DFT results

Compound & Symmetry & Theory & Result \\
\hline
AgTeBr4 & Cccm & r2SCAN+rVV10 & 4d-projected electron count per Ag site in the occupied bands 9.9; occupied Ag 4d band centre relative to E_F -2.65 eV; 5s-projected electron count per Te site in the occupied bands 1.9; occupied Te 5s band centre relative to E_F -11.71 eV; 5p-projected electron count per Te site in the occupied bands 3.2; 4p-projected electron count per Br site in the occupied bands 5.3 \\
PdLiK2F6 & I4/mmm, tetragonal & r²SCAN & electric field gradient V_zz at K 0.54 ×10²¹ V/m²; η_Q(K) 0.00; magnitude of e²qQ/h at the K site 0.789 MHz; highest NQR transition frequency for K 0.395 MHz; electric field gradient V_zz at Li -0.141 ×10²¹ V/m²; η_Q(Li) 0.00 \\
Zn2Au5Pd & Pbam, orthorhombic & r²SCAN & interband ε_2 at 0.5 eV 46; interband ε_2 at 0.75 eV 92; interband ε_2 at 1 eV 49; interband ε_2 at 1.25 eV 27; interband ε_2 at 1.5 eV 19; interband ε_2 at 2 eV 13 \\
AlMg15 & P-6m2, hexagonal & r²SCAN & ⟨ε_2^inter⟩ (800–2500 nm) 79 \\